{"compound": "ScW2Re2B5", "space_group": "Cmcm, orthorhombic", "method": "DFT (r2SCAN)", "shear modulus [GPa]": 188, "modulus of elasticity in tension [GPa]": 470}
{"compound": "GdTiN2", "space_group": "R-3m", "method": "DFT (r2SCAN)", "shear modulus [GPa]": 145, "modulus of elasticity in tension [GPa]": 355}
{"compound": "UReB4", "space_group": "Cmmm, orthorhombic", "system": "spin-restricted", "method": "DFT (r2SCAN)", "shear modulus [GPa]": 224, "modulus of elasticity in tension [GPa]": 532}
{"compound": "Ti2Zn4O", "space_group": "P-3m1, trigonal", "method": "DFT (r2SCAN)", "shear modulus [GPa]": 56, "modulus of elasticity in tension [GPa]": 146}
{"compound": "Rb2Mg(CO3)2", "space_group": "R-3m, rhombohedral", "method": "DFT (r2SCAN)", "shear modulus [GPa]": 25, "modulus of elasticity in tension [GPa]": 65}
{"compound": "LaGd2Au2In", "space_group": "P-3m1, trigonal", "method": "DFT (r2SCAN)", "shear modulus [GPa]": 21, "modulus of elasticity in tension [GPa]": 58}
{"compound": "TiCrBN", "space_group": "Cmcm", "method": "DFT (r2SCAN)", "shear modulus [GPa]": 227, "modulus of elasticity in tension [GPa]": 546}
{"compound": "Nb2MoBe2", "space_group": "P4/mbm, tetragonal", "method": "DFT (r2SCAN)", "shear modulus [GPa]": 111.4, "modulus of elasticity in tension [GPa]": 280}
{"compound": "Be3SiB2", "space_group": "Pn-3m", "method": "DFT (PBE)", "shear modulus [GPa]": 174, "modulus of elasticity in tension [GPa]": 385}
{"compound": "Ta4PdSi", "space_group": "P4/mcc, tetragonal", "system": "spin-restricted", "method": "DFT (r2SCAN)", "shear modulus [GPa]": 81, "modulus of elasticity in tension [GPa]": 217}
{"compound": "Ga4SiS4", "space_group": "I-4, tetragonal", "method": "DFT (r2SCAN)", "shear modulus [GPa]": 32, "modulus of elasticity in tension [GPa]": 78}
{"compound": "CsZrTe2", "space_group": "P6_3/mmc, hexagonal", "method": "DFT (r2SCAN)", "shear modulus [GPa]": 19, "modulus of elasticity in tension [GPa]": 47}
{"compound": "MgZr3Os2", "space_group": "P4/mmm", "method": "DFT (r2SCAN)", "shear modulus [GPa]": 77, "modulus of elasticity in tension [GPa]": 194}
{"compound": "RbLi2I3", "space_group": "P-4m2, tetragonal", "method": "r2SCAN+rVV10", "shear modulus [GPa]": 7, "modulus of elasticity in tension [GPa]": 19}
{"compound": "AcVO3", "space_group": "Pm-3m, cubic", "method": "r2SCAN+U", "shear modulus [GPa]": 71.6, "modulus of elasticity in tension [GPa]": 191}
{"compound": "tau-manganese aluminum", "method": "DFT (r2SCAN)", "shear modulus [GPa]": 82, "modulus of elasticity in tension [GPa]": 191}
{"compound": "thallium bismuth disulfide", "space_group": "C2/c, monoclinic", "method": "r2SCAN+rVV10", "shear modulus [GPa]": 13.8, "modulus of elasticity in tension [GPa]": 35.3}
{"compound": "half-Heusler ScAuSn", "method": "DFT (r2SCAN)", "shear modulus [GPa]": 51.1, "modulus of elasticity in tension [GPa]": 131}
{"compound": "RbGd2Cl7", "space_group": "Cmmm, orthorhombic", "method": "DFT (r2SCAN)", "shear modulus [GPa]": 12, "modulus of elasticity in tension [GPa]": 31}
{"compound": "tin(IV) dichloride difluoride", "space_group": "I4/mmm, tetragonal", "method": "r2SCAN+rVV10", "shear modulus [GPa]": 17, "modulus of elasticity in tension [GPa]": 43}
{"compound": "LiLuGe", "space_group": "P63mc", "method": "DFT (r2SCAN)", "shear modulus [GPa]": 62.1, "modulus of elasticity in tension [GPa]": 144}
{"compound": "antiperovskite Ti3InC", "space_group": "Pm-3m", "method": "DFT (r2SCAN)", "shear modulus [GPa]": 98, "modulus of elasticity in tension [GPa]": 244}
{"compound": "Cr3Re", "space_group": "Pm-3n, cubic", "method": "DFT (PBE)", "shear modulus [GPa]": 114, "modulus of elasticity in tension [GPa]": 301}
{"compound": "C15 LuRh2", "space_group": "Fd-3m, cubic", "method": "DFT (r2SCAN)", "shear modulus [GPa]": 74, "modulus of elasticity in tension [GPa]": 196}